Within GW (G0W0 from PBE), zinc selenide (ZnSe) (under 2 GPa pressure) is found to have a calculated bandgap of 2.53 eV. In experiments on ZnSe (F-43m), the band gap is 2.7 eV (p-type).

Within PBEsol+SOC, ZrSiC2 (space group R3m) (+2.25% uniaxial strain along [0001]) is found to have an electron effective mass m* of 0.49 m_e.

rhombohedral NiRu intermetallic (space group R-3m) was studied in PBEsol, where its phonon-induced electrical resistivity parallel to the basal plane at 300 K equals 10.22 uOhm cm, its c-axis ρ_e-ph at 300 K equals 11.06 uOhm cm, its λ equals 0.477 and its electron mean free path (EMFP) at 300 K equals 5.047 nm.

A15 V3Sb was studied in PBEsol, where its ΔE_f equals -0.27 eV atom⁻¹.

ScGaN2 (space group R-3m) was studied in PBEsol, where its unit-cell parameter a equals 3.105 Å, its unit-cell parameter c equals 14.75 Å, its crystal density equals 5.771 g/cc, its average nearest-neighbour interatomic distance equals 2.162 Å, its shortest center-to-vertex distance in the Sc coordination polyhedron equals 2.199 Å and its distance from scandium to the furthest atom in its first coordination sphere equals 2.199 Å.

Within HSEsol, tetragonal MgHgS2 (magnesium mercury sulfide) (space group P-4m2) (in the unit cell of CdHgS2) is found to have a calculated bandgap of 1.90 eV.

tetragonal MgZn2O3 (magnesium zinc oxide) (space group I-4m2) (uniaxial [001] strain of +1.5%) was studied in rigid-ion Morse (force field), where its volume per atom equals 11.8 Å3/atom.

Within PBEsol, rock salt titanium carbide (strained +1.12% in shear between [110] and [001]) is found to have a mean density of states in a window of roughly ±0.2 eV centred on E_F of 0.150 states/eV per atom, an average electron speed at the Fermi level of 5.504 10⁵ m/s, a direction-averaged Drude plasma frequency of 3.583 eV, a product of resistivity and electron mean free path, averaged over directions of 23.62 10⁻¹⁶ Ω m², an E_strain of 0.651 meV per atom and a shear stress τ of 1.890 GPa.